| formula | symmetry | method | thermal expansion along c at 300 K by r2SCAN [10⁻⁶/K] |
|---|---|---|---|
| Be2 C7 Mo6 | R-3m | r2SCAN, quasi-harmonic to first order | 3.8 |